First-principles data

trigonal Mo₂Ru₂CP₃ in P3m1, trigonal by DFT-PBE → formation energy -0.20 eV/atom
cubic indium manganese fluoride (InMnF₄) in P4̄3m, cubic by DFT-PBEsol → computed E_g 0.56 eV
orthorhombic BaPO₂I in Cmcm, orthorhombic by SevenNet-0 (machine-learned potential) (remark: without LO-TO splitting) → highest optical phonon frequency at Γ 672 cm⁻¹
HfZrO4 in Pc, -0.5% biaxial strain in the (010) plane by SevenNet-l3i5 (machine-learned potential) → energy relative to the unstrained structure 0.449 meV/atom, average of the two in-plane principal stresses (tension taken as positive) -1.197 GPa
cubic aluminium antimonide in F4̄3m, cubic, -1.6% uniaxial deformation along [110] by GW (G0W0 from PBEsol) → computed E_g (direct) 1.989 eV; vs measured: unstrained AlSb (zincblende, F-43m): smallest direct gap 2.2 eV (300 K)
rhombohedral vanadium tungsten titanium carbide (V₂WTi₂C₅) in R3̄m, rhombohedral by DFT-PBEsol → average volume per atom 9.5 Å3/atom
trigonal barium strontium oxide (BaSr₂O₃) in P3̄m1, trigonal by HSE06@PBE → computed E_g 4.30 eV
trigonal calcium bismuth selenide (Ca₂Bi₂Se₅) in P3̄m1, trigonal, in the Pb₂Bi₂Se₅ lattice by DFT (LDA) → m_h* (harmonic average over directions) 0.386 m₀